DFT results

| crystal | space group | functional | result |
|---|---|---|---|
| monoclinic Cs₂Na₃LiAsP | Pm, #6 | r²SCAN | highest zone-centre vibration of the computed cell 305.1 cm⁻¹; energy of mixing from Cs2Na3LiAs2 and Cs2Na3LiP2 in the Pm structure 2.515 meV/atom |
| orthorhombic Ba₂AlNi₃Ge₄ | C222, #21 | PET-OMat-S (machine-learned potential) | highest zone-centre vibration of the computed cell 298.9 cm⁻¹ |
| orthorhombic SnSiGe₂ | Pmn2₁, #31 | GFN1-xTB (tight binding) | highest zone-centre vibration of the computed cell 344.8 cm⁻¹; energy of mixing from SnGe3 and SnSi3 in the Pmn21 structure -62.72 meV/atom |
| FrAuS | Cmcm | r²SCAN | highest zone-centre vibration of the computed cell 336.1 cm⁻¹ |
| triclinic CuHg₂GaSe₂S₂ | P1, #1 | r²SCAN | highest zone-centre vibration of the computed cell 328.3 cm⁻¹; energy of mixing from CuHg2GaSe4 and CuHg2GaS4 in the I-4 structure 2.417 meV/atom |
| tetragonal Cs₂O₈IBr | I4̄m2, #119 | GGA-PBEsol | highest zone-centre vibration of the computed cell 868.1 cm⁻¹ |
| cubic BaZrO3 | Pm-3m | HSE | highest zone-centre vibration of the computed cell 811.8 cm⁻¹ |
| Mo2O2BrCl7 | P1 | r²SCAN+D3(BJ) | highest zone-centre vibration of the computed cell 1004 cm⁻¹; energy of mixing from MoOCl4 and MoOBr4 in the I4 structure 1.158 meV/atom |